Simulation summary

Compound	Symmetry	Theory	Remark	Formation energy [eV per atom]
SrIr₂In₂	P4/nmm	hybrid DFT (HSE06)	doubtful: it includes the strain energy of another functional's geometry	-0.31
Mg₆PtGa₂	P6̄2m	DFT (LDA)	doubtful: it includes the strain energy of another functional's geometry	-0.35
NaCeSe₂	R3̄m	MACE-MPA-0+D3(BJ) (machine-learned potential)	-	-1.64
CsTlCl₂	R3m	DFT-PBEsol	-	-1.48
YScN₂	I4₁/amd	rev-vdW-DF2	doubtful: it includes the strain energy of another functional's geometry	-1.98
Ba₂F₅	Ibam	r2SCAN+SOC	-	-3.54
CdZnO₂	P3m1	DFT (r2SCAN)	-	-1.37
V₂MoFe	Fm3̄m	PET-OMat-S (machine-learned potential)	-	-0.12
In7AlP8	Fmm2	DFT (LDA)	-	-0.27
FrAgSnF6	P312	DFT (r2SCAN)	-	-2.50
Pd₄Ag₂Hg	Immm	hybrid DFT (HSE06)	-	-0.19
TiTcPtAl	F4̄3m	hybrid DFT (HSE06)	-	-1.10